First-principles data

| crystal | system | functional | remark | quadrupole coupling C_Q of ¹⁷O [MHz] |
|---|---|---|---|---|
| amorphous In-Ga-Zn oxide (In:Ga:Zn = 1:2:1) | O atom (bonded to 1 In, 1 Ga and 1 Zn; to 2 In, 1 Ga and 1 Zn without the defect; 3.75 Å from the defect) at an O vacancy (charge 0; the missing O was bonded to 1 In and 2 Ga; nearest metals In at 1.6 Å, Ga at 1.7 Å, Ga at 2.9 Å, In at 3.1 Å and Zn at 3.4 Å) | LAK on r2SCAN geometries | such values missed their lab check; a learned potential made the glass; includes a lasting rearrangement of the glass; the sign means little, as η is near 1 | 2.39 |